{"formula": "InGaZnO4 in a low-density amorphous state at 4.75 g/cm³", "case": "O atom (neighbours Ga at 1.87 Å (which has 4 O), In at 2.11 Å (4 O), In at 2.12 Å (5 O); 3.29 Å from the defect) at an O vacancy (charge 0; the missing O was bonded to 3 In and 1 Ga; nearest metals In at 1.6 Å, In at 2.2 Å, In at 2.5 Å, Ga at 2.6 Å and Zn at 3.4 Å), 1 eV broadening, energies calibrated against the measured ZnO peak", "xc": "LAK with a full core hole on r²SCAN geometries", "remark": "such values missed their lab check; a learned potential made the glass", "onset of the O K-edge absorption (where the cross-section reaches 0.25 Mb) [eV]": 531.38, "centroid of the O K-edge absorption (over 528 to 548 eV) [eV]": 538.71, "peak energy of the O K-edge absorption (1st of 3 peaks) [eV]": 534.0, "peak energy of the O K-edge absorption (2nd of 3 peaks) [eV]": 538.5, "peak energy of the O K-edge absorption (3rd of 3 peaks) [eV]": 540.5}